Task: estimate the r²SCAN+rVV10 result for an In atom (in CH3In; bonded to C, and to Si and Ge of the surface) of reacted InMe3 (split into CH3In (on Ge and Si), CH3 (on Ge) and CH3 (on Si)) on p(2×2) asymmetric-dimer phase of clean Si₀.₅Ge₀.₅(100) (surface coverage 0.82 nm⁻²) (remark: one random arrangement of the alloy; other products may be lower).
Answer: bond length In-C 2.17 Å, bond length In-Si (to the surface) 2.63 Å, bond length In-Ge (to the surface) 2.70 Å and height above the adsorbate-free surface's top heavy atom 1.2 Å